an orthorhombic Ca2CuNiN2(010) slab (#47) (spin-unpolarized) was studied in r²SCAN, where its surface energy per unit area equals 1.48 J/m^2.
an orthorhombic TaV(001) slab (#65) was studied in r2SCAN+rVV10, where its surface energy per unit area equals 2.65 J/m^2.
Within GGA-PBE, an orthorhombic YRu2B2(111) slab (#70) is found to have a surface energy per unit area of 1.81 J/m^2.
Within r2SCAN+rVV10, an orthorhombic zirconium disilicide(010) slab (#63) is found to have a surface energy per unit area of 2.06 J/m^2.
a hexagonal YAuSi(11-23) slab (#194) was studied in r²SCAN, where its surface energy per unit area equals 1.42 J/m^2.
Within r2SCAN+rVV10, a δ1-molybdenum mononitride(10-10) slab is found to have a surface energy per unit area of 2.09 J/m^2.
Within GGA-PBE, a B19 AuCd(100) slab (#51) is found to have a surface energy per unit area of 0.63 J/m^2.
Within GGA-PBE, an orthorhombic BaAu(100) slab (#62) is found to have a surface energy per unit area of 0.52 J/m^2.
a cubic YPt(110) slab (#221) was studied in r2SCAN+rVV10, where its surface energy per unit area equals 1.32 J/m^2.
Within r²SCAN, the (001) surface of Y2SbTe (P4/mmm) is found to have a surface energy per unit area of 0.52 J/m^2.
Within r²SCAN, a cubic perovskite SrTaO3(310) slab is found to have a surface energy per unit area of 1.16 J/m^2.
a tetragonal YbPt2Si2(103) slab (#139) was studied in r²SCAN, where its surface energy per unit area equals 1.16 J/m^2.
The (01-12) surface of Zr2N2S (P-3m1) was studied in r2SCAN+rVV10, where its surface energy per unit area equals 1.41 J/m^2.
Within r2SCAN+rVV10, a MAX-phase Zr2GaC(11-20) slab is found to have a surface energy per unit area of 2.21 J/m^2.
Within r2SCAN+rVV10, an orthorhombic NaBOTe(010) slab (#36) is found to have a surface energy per unit area of 0.16 J/m^2.
Within r2SCAN+rVV10, a monoclinic Ba2Ru2HgAs2(001) slab (#11) is found to have a surface energy per unit area of 0.52 J/m^2.
Within r2SCAN+rVV10, a cubic Ni9S8(111) slab (#225) is found to have a surface energy per unit area of 0.88 J/m^2.
a tetragonal La2CdSe4(112) slab (#122) was studied in r2SCAN+rVV10, where its surface energy per unit area equals 0.56 J/m^2.
Within r²SCAN, a rhombohedral ZnGa7Te8(0001) slab (#160) is found to have a surface energy per unit area of 0.05 J/m^2.
a tetragonal Th3Si2(110) slab (#127) was studied in r²SCAN, where its surface energy per unit area equals 1.54 J/m^2.
The (0001) surface of CsPd3Pb5 (P6/mmm) was studied in r²SCAN, where its surface energy per unit area equals 0.18 J/m^2.
a rhombohedral SrIrBe2(0001) slab (#166) (alternative slab cut) was studied in r²SCAN, where its surface energy per unit area equals 1.00 J/m^2.
a hcp ruthenium(10-11) slab was studied in GGA-PBE, where its surface energy per unit area equals 2.93 J/m^2.
a cubic niobium(211) slab (#229) was studied in GGA-PBE, where its surface energy per unit area equals 2.37 J/m^2. Measurements on Nb (Im-3m) find a mean surface energy of 2.1 J/m² (high temperature, near melting point).
The (10-10) surface of La2Ac (P6/mmm) was studied in GGA-PBE, where its surface energy per unit area equals 0.84 J/m^2.
Within GGA-PBE, a hexagonal titanium monosulfide(11-20) slab (#194) is found to have a surface energy per unit area of 1.17 J/m^2.
Within r2SCAN+rVV10, a brucite-type zinc hydroxide(0001) slab is found to have a surface energy per unit area of 0.33 J/m^2.
a tetragonal CsNi2Si2(001) slab (#139) (spin-unpolarized) was studied in GGA-PBE, where its surface energy per unit area equals 0.24 J/m^2.
Within r2SCAN+rVV10, a cubic LiMgPtIn(110) slab (#216) is found to have a surface energy per unit area of 1.22 J/m^2.
an orthorhombic Nb3B3C(010) slab (#63) was studied in r²SCAN, where its surface energy per unit area equals 2.32 J/m^2.
The (0001) surface of LiThCu2P2 (P-3m1) was studied in r²SCAN, where its surface energy per unit area equals 0.53 J/m^2.
an orthorhombic KY2CuS4(001) slab (#63) was studied in r2SCAN+rVV10, where its surface energy per unit area equals 0.69 J/m^2.